Calculated properties

crystal & case & method & remark & solute segregation energy, referenced to a substitutional site in bulk NiAl (negative values favour segregation) [eV] \\
\hline
W substituting for Al at the Σ5 (210)[001] symmetric tilt grain boundary in CsCl-type NiAl & substituting for Al 3.5 Å from the boundary plane, one solute atom per 0.73 nm² & DFT (r2SCAN) & not checked against measurements & 0.00 \\